- amorphous InGaZnO4 cooled from the melt at 3 K/ps, O atom (neighbours Ga at 1.88 Å (which has 5 O), Zn at 1.96 Å (4 O), Zn at 2.02 Å (4 O), In at 2.23 Å (6 O)), defect-free, melt-quenched sample 1, broadened by 1 eV, energy scale aligned to the experimental peak of ZnO: r²SCAN with half a core hole (remark: such values missed their lab check; a learned potential made the glass) E_onset (O K-edge, σ = 0.25 Mb) 532.86 eV, intensity-weighted mean energy of the O K-edge absorption (528–548 eV) 538.92 eV, position of the 1st of 3 absorption peaks at the O K edge 535.6 eV, energy of the 2nd of 3 peaks in the O K-edge XANES 538.0 eV, hν at O K-edge XAS peak 3 of 3 545.5 eV
- NH2-terminated α-cristobalite SiO2(101) (4.9 NH2/nm²), band of the symmetric N-H stretch of NH2 bonded to Hf and Si (one mode per cell) at the reacting site after the step N-H* + HfCl4 → N-HfCl3* + HCl, simulation cell of 1.6 nm²: DFT-PBEsol (remark: not checked against measurements; one of several forms of this termination; the product may have lower forms; rough, from few k-points) I_IR per cell (in-plane, x + y) 190 km/mol